First-principles data

| Formula | Space group | Functional | Result |
|---|---|---|---|
| Sc2CoGaC | P4/mmm | DFT-r2SCAN | field gradient Vzz (C) -0.65 ×10²¹ V/m²; field gradient's asymmetry (C) 0.37 |
| Ba6SnN2 | C2/c | r²SCAN+rVV10 | field gradient Vzz (Sn) 4.93 ×10²¹ V/m²; field gradient's asymmetry (Sn) 0.10; field gradient Vzz (N) -1.64 ×10²¹ V/m²; field gradient's asymmetry (N) 0.38; quadrupole coupling size (N) 0.812 MHz; highest NQR line (N) 0.686 MHz |
| ScAgGa2 | Cmcm | DFT-r2SCAN | field gradient Vzz (Ga) 3.09 ×10²¹ V/m²; field gradient's asymmetry (Ga) 0.15; quadrupole coupling size (Ga) 12.8 MHz; highest NQR line (Ga) 6.42 MHz |
| Tl3La2NdSe6 | C2/m | r²SCAN+rVV10 | field gradient Vzz (La) 3.30 ×10²¹ V/m²; field gradient's asymmetry (La) 0.06; quadrupole coupling size (La) 16.5 MHz; highest NQR line (La) 3.53 MHz |